With HSEsol, we obtain for Al<sub>15</sub>As<sub>31</sub>Ga<sub>16</sub>Si<sub>2</sub> in R3m, No. 160 a crystallographic density D<sub>x</sub> of 4.51 g/cm3 and a formation energy ΔE<sub>cp</sub> relative to the most competing phases of 36 meV/atom.